First-principles data

a-InGaZnO4 obtained at a quenching rate of 270 K ps⁻¹, O atom (bonded to 1 In, 1 Ga and 2 Zn; 3.35 Å from the defect) at interstitial H (charge -1; as a hydroxyl; nearest metals Ga at 2.2 Å, In at 2.6 Å, In at 2.6 Å, Zn at 2.9 Å and In at 3.4 Å) | DFT-r2SCAN (remark: not checked against measurements; a learned potential made the glass; it may ionize in a larger cell; metals trap two of the electrons, and in HSE06 such forms are almost never as stable as charge +1; without the cell's charged background, about 0.2 eV higher per unit of positive charge; with the core hole its sign may differ) | initial-state O 1s binding-energy shift (relative to its element's mean in the defect-free film) 0.25 eV | initial-state O 1s binding-energy shift (relative to the same atom without the defect) 0.04 eV